{"formula": "Zn2BO4H", "sg": "No. 4", "xc": "DFT (r2SCAN)", "Bader partial charge averaged over Zn sites [e]": 1.36, "Bader partial charge averaged over H sites [e]": 0.61, "Bader partial charge averaged over B sites [e]": 2.42, "Bader partial charge averaged over O sites [e]": -1.44}
{"formula": "La5As2O10Br", "sg": "No. 12", "xc": "hybrid DFT (HSE06)", "calculated bandgap energy [eV]": 4.42}
{"formula": "Ni2VMg", "sg": "No. 123", "xc": "DFT (r2SCAN)", "⟨V_Bader⟩(Mg) [Å3]": 5.9, "⟨V_Bader⟩(V) [Å3]": 10.0, "⟨V_Bader⟩(Ni) [Å3]": 18.7}
{"formula": "SnY2Se", "sg": "No. 166", "xc": "r2SCAN+rVV10", "number of 4d electrons per yttrium atom in filled states": 2.0, "occupied Y 4d band center relative to the Fermi level [eV]": -2.63, "number of 5s electrons per tin atom in filled states": 1.3, "occupied Sn 5s band center relative to the Fermi level [eV]": -7.17, "number of 5p electrons per tin atom in filled states": 3.2, "occupied Sn 5p band center relative to the Fermi level [eV]": -1.55}
{"formula": "In2Rh2La", "sg": "No. 129", "xc": "DFT (r2SCAN)", "resistivity–mean free path product along the worst axis [×10⁻¹⁶ Ω m²]": 31.5}
{"formula": "VTiO3", "sg": "No. 1", "xc": "r2SCAN+U", "average electron effective mass [m0]": 4.80}
{"formula": "Sn5Ni2La4", "sg": "No. 12", "xc": "DFT (r2SCAN)", "number of 5s electrons per tin atom in filled states": 1.4, "occupied Sn 5s band center relative to the Fermi level [eV]": -7.31, "number of 5p electrons per tin atom in filled states": 2.8, "occupied Sn 5p band center relative to the Fermi level [eV]": -2.21}
{"formula": "Ga2Ni4La3", "sg": "No. 12", "xc": "DFT (r2SCAN)", "elastic constant C46 [GPa]": 1.5}
{"formula": "Y6Sb3As2Se", "sg": "C2/m", "xc": "r2SCAN+rVV10", "calculated band gap including spin-orbit coupling [eV]": 0.00}
{"formula": "La2LiAsO6", "sg": "No. 12", "xc": "r2SCAN shifted to the HSE06 gap", "index of refraction for 589 nm light polarized perpendicular to the bc-plane": 2.06, "nb(589 nm)": 2.07, "RI at 589 nm (along c)": 2.09}
{"formula": "PtTaZr2", "sg": "No. 123", "xc": "DFT (r2SCAN)", "zirconium electric field gradient (Vzz) [×10²¹ V/m²]": 2.34, "quadrupole asymmetry parameter for zirconium": 0.00, "abs(CQ) for Zr [MHz]": 9.94, "highest-frequency Zr NQR line [MHz]": 2.98, "tantalum electric field gradient (Vzz) [×10²¹ V/m²]": 24.8, "quadrupole asymmetry parameter for tantalum": 0.00}
{"formula": "CuTeSe3", "sg": "P-1", "xc": "r2SCAN+rVV10", "elastic constant C45 [GPa]": -4.1, "elastic constant C46 [GPa]": 1.3, "elastic constant C56 [GPa]": 6.9}
{"formula": "Al2S3", "sg": "C2/m", "xc": "DFT (r2SCAN)", "electron effective mass at 14° from the normal to the ab plane [m0]": 0.46, "electron m* (∥ b) [m0]": 0.48, "electron effective mass at 14° from the a axis [m0]": 0.64}
{"formula": "InCu2Y", "sg": "No. 51", "xc": "DFT (r2SCAN)", "calculated bandgap energy [eV]": 0.00}
{"formula": "Ag2BrClF", "sg": "No. 12", "xc": "hybrid DFT (HSE06)", "calculated Eg (one spin channel) [eV]": 3.63}
{"formula": "Rh2SbAs", "sg": "No. 26", "xc": "DFT (r2SCAN)", "Rh 4d partial density of states at the Fermi level per eV per Rh atom": 0.50, "Sb 5s partial density of states at the Fermi level per eV per Sb atom": 0.049, "Sb 5p partial density of states at the Fermi level per eV per Sb atom": 0.21, "As 4s partial density of states at the Fermi level per eV per As atom": 0.099, "As 4p partial density of states at the Fermi level per eV per As atom": 0.21}
{"formula": "NaLiSb2S4", "sg": "C2", "xc": "hybrid DFT (HSE06)", "calculated bandgap energy [eV]": 1.26}
{"formula": "Pd4Pt4Al", "sg": "I4/mmm", "xc": "DFT (r2SCAN)", "Pd 4d partial density of states at the Fermi level per eV per Pd atom": 1.04, "Pt 5d partial density of states at the Fermi level per eV per Pt atom": 1.22, "Al 3p partial density of states at the Fermi level per eV per Al atom": 0.15}
{"formula": "BiNi", "sg": "No. 63", "xc": "DFT (r2SCAN)", "closest Ni–Ni contact distance [angstrom]": 2.52, "dNN(Ni–Bi) [angstrom]": 2.81}
{"formula": "AuCu4Pt3", "sg": "No. 139", "xc": "DFT (r2SCAN)", "dNN(Pt–Cu) [angstrom]": 2.62, "dNN(Cu–Au) [angstrom]": 2.66}
{"formula": "CaSbO2Br", "sg": "No. 11", "xc": "DFT (r2SCAN)", "energy above the hull (EAH) [meV atom⁻¹]": 0.0, "cohesive energy (E_coh) [eV atom⁻¹]": 4.49, "ρ [g/cm^3]": 4.48, "formation energy per atom including spin-orbit coupling [eV atom⁻¹]": -2.152}
{"formula": "La3Ag2Al4", "sg": "C2/m", "xc": "DFT (r2SCAN)", "K0 [GPa]": 62}
{"formula": "TaUCaO6", "sg": "No. 163", "xc": "r2SCAN+U", "magnetic moment per atom [Bohr magnetons per atom]": 0.11}
{"formula": "CaBa2B2S6", "sg": "No. 12", "xc": "DFT (r2SCAN)", "elastic constant C46 [GPa]": 4.4}
{"formula": "ZnNi2B", "sg": "No. 12", "xc": "DFT (r2SCAN)", "absorption cross section per unit volume of a small sphere in water from 400 to 700 nm [μm²/μm³]": 17, "absorption cross section per unit volume of a small sphere in water from 700 to 1350 nm [μm²/μm³]": 6.7}
{"formula": "SrCaSn2O6", "sg": "Pmc21", "xc": "DFT (r2SCAN)", "dNN(Sn–O) [angstrom]": 2.05, "dNN(Ca–O) [angstrom]": 2.36, "dNN(Sr–O) [angstrom]": 2.46}
{"formula": "Al4Au6Ca", "sg": "No. 187", "xc": "DFT (r2SCAN)", "resistivity–mean free path product along the worst axis [×10⁻¹⁶ Ω m²]": 15.2}
{"formula": "Ba2InGe3", "sg": "Cm", "xc": "DFT (r2SCAN)", "⟨V_Bader⟩(Ba) [Å3]": 29.3, "⟨V_Bader⟩(In) [Å3]": 31.0, "⟨V_Bader⟩(Ge) [Å3]": 29.8}
{"formula": "Cu3GeTe4", "sg": "No. 31", "xc": "r2SCAN+rVV10", "calculated bandgap energy [eV]": 0.00}
{"formula": "CuHo2Ge6", "sg": "No. 38", "xc": "DFT (r2SCAN)", "Re(ε) at 633 nm": -5.5, "imaginary part of the dielectric constant at a wavelength of 633 nm": 24}
{"formula": "LuGdO3", "sg": "No. 62", "xc": "DFT (r2SCAN)", "magnetic moment per atom [Bohr magnetons per atom]": 0.00}
{"formula": "Ga4CuIr2Sr", "sg": "No. 166", "xc": "DFT (r2SCAN)", "abs(CQ) for Cu [MHz]": 1.97, "highest-frequency Cu NQR line [MHz]": 0.984}